Calculated properties

[LAK on r²SCAN geometries] amorphous In-Ga-Zn oxide (In:Ga:Zn = 4:2:3), O atom (bonded to 2 In and 2 Zn; 2.58 Å from the defect) at an O vacancy holding two H (charge 0; as two H on metals; the missing O was bonded to 3 In; nearest metals In at 1.9 Å, In at 2.2 Å, In at 2.3 Å, Zn at 2.9 Å and Zn at 3.2 Å) (remark: such values missed their lab check; a learned potential made the glass): ¹⁷O quadrupole coupling C_Q (eQV_zz/h) = 1.91 MHz